DFT results

With PBE, we obtain for Mn2Co3Ni3 in P-4m2, #115 a formation energy of 0.01 eV/atom.
With PBEsol, we obtain for a neutral Al-on-In antisite in InAlSb2 in P3m1, #156 (36-atom supercell, referenced to the pure elements) a formation energy of -0.13 eV.
Calculations on Pt-site Zn in PtAu4 in R-3m, #166 (1/7 substitution) with PBEsol yield a substitution energy of -0.83 eV.
Calculations on a neutral Ge-on-Zr antisite (8-fold site) in Zr3GeO8 in I-42m (24-atom cell, from the pure elements) with SCAN (remark: doubtful: it includes the strain energy of another functional's geometry) yield a formation energy of 9.06 eV.
Calculations on Na3AgSb4Se7S in Cm with PBEsol (remark: doubtful: the gap is so narrow that the bands may be inverted) yield an electron effective mass of 0.16 m_e.
Calculations on the (001) Cd2As3I surface in C2/c, #15 (thickness t = 7.8 Å) with revPBE (remark: doubtful: it includes the strain energy of another functional's geometry) yield a surface energy of 0.41 J/m2.
Calculations on the (110) surface of HfSiO4 in I41/amd (9.3 Å film) with HSE06@PBE yield a theoretical smallest direct gap of 6.320 eV.
With PBE, we obtain for the (010) monoclinic HfO2 surface (thickness t = 7.7 Å) (remark: doubtful: the cell's symmetry or starting geometry may have kept it from a lower structure) an ionization potential of 3.69 eV.
Calculations on a two-dimensional structure of 3R-WS2 in R3m, #160 (3-layer-thick film) with HSE06@PBE (remark: doubtful) yield an electron affinity of 3.57 eV.
With revPBE, we obtain for a (10-10)-oriented film of TiS (approximately 8 Å thick) a theoretical band gap of 0.00 eV.
Calculations on the (010) RhCo surface in Amm2, #38 (thickness t = 3.7 Å) with r2SCAN (remark: doubtful) yield a density of states at the Fermi level of 0.994 states/eV per atom.
With PBE, we obtain for the (111) surface of L12 ZrIr3 in Pm-3m (11.5 Å film) a work function of 4.73 eV.
Calculations on O-site N in Li3OCl in Pm-3m, #221 (1/8 substitution) with HSE06 yield a theoretical widest gap near the Fermi level of 3.212 eV, a theoretical gap between filled and empty levels of 1.998 eV, a net spin moment of the cell of 1 μB and a largest spin moment on one atom of 0.552 μB.
With MACE-MPA-0 (machine-learned potential), we obtain for SnOS in P213, #198 a volume of 16.0 Å³/atom.
With r2SCAN+rVV10, we obtain for Se-site Sb (next to 2 Pt and 1 Sn) in SnPtS2Se2 in Pm, #6 (1/8 substitution) (remark: doubtful: it includes the strain energy of another functional's geometry) a substitution energy of 1.01 eV.
Calculations on As substituting for S (next to 3 Ti) in TiMoS4 in P-6m2 (1 in 16) with PET-MAD-S 1.6 (machine-learned potential) (remark: doubtful: it includes the strain energy of another functional's geometry) yield a substitution energy of 2.31 eV.
Calculations on a neutral P vacancy in In3P2As in P-3m1 (24-atom cell) with PBEsol (remark: doubtful) yield a density of states within about 0.4 eV of the Fermi level of 0.361 states/eV per atom.
With vdW-DF-cx, we obtain for P substituting for Si (site 1 of 7) in SnSi7 in P3m1 (1 in 28) (remark: doubtful: it includes the strain energy of another functional's geometry) a substitution energy of 0.22 eV.
Calculations on the (11-20) InGa3AlP5 surface in R3m, #160 (thickness t = 7.8 Å) with PBEsol yield a surface energy of 0.81 J/m2.
With PBE, we obtain for IrNi2Pt2Al5 in Cm, #8 a formation energy of -0.76 eV/atom.
Calculations on the (0001) Sr3CrN3 surface in P63/m, #176 (thickness t = 7.9 Å) with PBE (remark: doubtful) yield a work function of 2.61 eV.
Calculations on the (11-20) surface of Cu5Zn2 in R-3m (3.9 Å film) with PET-OMat-S (machine-learned potential) yield a surface energy of 1.45 J/m2.
With PBEsol, we obtain for Co4HfZrGe4 in Cmmm, #65 a density of 9.323 g/cm³, a mean distance to the nearest neighbour of 2.410 Å, a lattice constant a of 5.339 Å, a lattice constant b of 9.950 Å, a lattice constant c of 5.338 Å and a mean distance from Ge to its 5 nearest neighbours of 2.307 Å.
Measurements on Cr (bcc, Im-3m) find a mean surface energy of 2.2 J/m². With MEAM (force field), we obtain for the (001) Cr surface in Im-3m, #229 (thickness t = 5.6 Å) a surface energy of 2.35 J/m2.